Calculated properties

A neutral Te-on-Cu antisite (site 2 of 3) in Cu6NbWTe8 in P-4m2 (32-atom cell) was studied in DFT-PBEsol, where its average DOS within approximately ±0.4 eV of the Fermi level equals 0.387 states/eV per atom. The (001) surface of Ti2NbCN2 in I4/mmm (12.8 Å film) was studied in DFT-r2SCAN, where its theoretical band gap equals 0.00 eV. monoclinic Ag₂W₅ in No. 12 was studied in HSE12s, where its average DOS within approximately ±0.2 eV of the Fermi level equals 0.413 states/eV per atom. The (100) surface of orthorhombic Sn₂AuLa₅ in No. 55 (t_film = 12.1 Å) was studied in DFT-r2SCAN, where its mean nearest-neighbour distance equals 3.133 angstrom, its slab thickness d between the centres of the outermost atoms equals 11.42 angstrom and its smallest interatomic separation equals 2.973 angstrom.